[DFT (r2SCAN)] the Σ15 (5-12)[11-2] symmetric tilt grain boundary in bcc Fe (remark: r2SCAN probably overstates its magnetism): distance of closest approach between Fe atoms = 2.38 Å